First-principles data

[r2SCAN] ZnSnGe₂O₆ in R3, #146, 29% unlike-species pairs, R3 ordering (remark: doubtful): E − E(R3 order, 100% unlike pairs) = -36.19 meV/atom
[MS-B86bl] NbLu₂NaO₆ in R3, #146, 25% unlike-species pairs, R3 ordering (remark: doubtful: it includes the strain energy of another functional's geometry): E − E(R3 order, 100% unlike pairs) = 21.76 meV/atom
[RPA@r2SCAN] YMg₂AsO₆ in R3, #146, 46% unlike-species pairs, R3 ordering: E − E(R3 order, 100% unlike pairs) = -20.83 meV/atom
[PBE0-1/3] TlScK₂Cl₆ in R3, #146, 80% unlike-species pairs, R3 ordering (remark: doubtful: it includes the strain energy of another functional's geometry): E − E(R3 order, 100% unlike pairs) = -2.819 meV/atom
[WC] InScNa₂Cl₆ in R3, #146, 50% unlike-species pairs, R3 ordering (remark: doubtful: it includes the strain energy of another functional's geometry): E − E(R3 order, 100% unlike pairs) = -12.61 meV/atom
[r2SCAN] SnAl₂ZnO₆ in R3, #146, 23% unlike-species pairs, R3 ordering: E − E(R3 order, 100% unlike pairs) = 37.10 meV/atom
[r2SCAN] HgMgNa₂F₆ in R3, #146, 77% unlike-species pairs, R3 ordering: E − E(R3 order, 100% unlike pairs) = -1.493 meV/atom
[HSE06] Mg2LaBiO6 in R3, R3 order with 25% unlike pairs: E − E(R3 order, 100% unlike pairs) = 39.01 meV/atom
[r2SCAN] BiSc₂LiO₆ in R3, #146, 12% unlike-species pairs, R3 ordering: E − E(R3 order, 100% unlike pairs) = 64.34 meV/atom
[TM] YCr2AlO6 in R3, R3 order with 50% unlike pairs (remark: not the ground state; doubtful: it includes the strain energy of another functional's geometry): E − E(R3 order, 100% unlike pairs) = -10.33 meV/atom
[PBEsol] Bi₂ScKO₆ in R3, #146, 25% unlike-species pairs, R3 ordering: E − E(R3 order, 100% unlike pairs) = -25.55 meV/atom
[PBEsol] KYIn2Cl6 in R3, R3 order with 60% unlike pairs (remark: doubtful: a label or description may not fit the structure that was computed): E − E(R3 order, 100% unlike pairs) = 4.287 meV/atom
[WC] Mg2ScWO6 in R3, R3 order with 75% unlike pairs (remark: doubtful: it includes the strain energy of another functional's geometry): E − E(R3 order, 100% unlike pairs) = 5.175 meV/atom
[r2SCAN+D3(BJ)] Ta₂LiNaO₆ in R3, #146, 23% unlike-species pairs, R3 ordering: E − E(R3 order, 100% unlike pairs) = 212.4 meV/atom
[optPBE-vdW] PbBi₂FeO₆ in R3, #146, 29% unlike-species pairs, R3 ordering (remark: doubtful: it includes the strain energy of another functional's geometry): E − E(R3 order, 100% unlike pairs) = -5.823 meV/atom
[PBEsol] TaBi₂NaO₆ in R3, #146, 46% unlike-species pairs, R3 ordering: E − E(R3 order, 100% unlike pairs) = 38.79 meV/atom
[PBEsol] AgMg₂O₆I in R3, #146, 88% unlike-species pairs, R3 ordering: E − E(R3 order, 100% unlike pairs) = 13.04 meV/atom
[PBEsol] RhCo₂PdO₆ in R3, #146, 25% unlike-species pairs, R3 ordering (remark: doubtful): E − E(R3 order, 100% unlike pairs) = -4.689 meV/atom
[HSE06] Pb₂NaLiCl₆ in R3, #146, 38% unlike-species pairs, R3 ordering: E − E(R3 order, 100% unlike pairs) = 17.55 meV/atom
[PBEsol] KScIn2Br6 in R3, R3 order with 80% unlike pairs (remark: doubtful: a label or description may not fit the structure that was computed): E − E(R3 order, 100% unlike pairs) = -0.810 meV/atom